{"compound": "NiPtGeO6", "space_group": "P-31c", "system": "at 300 K", "method": "r2SCAN+U", "size of cubic forces relative to harmonic forces in per cent for classical thermal motion": 13, "percentage contribution of four-phonon processes to the scattering of heat-carrying phonons": 3, "off-diagonal contribution to lattice thermal conductivity in percent": 2}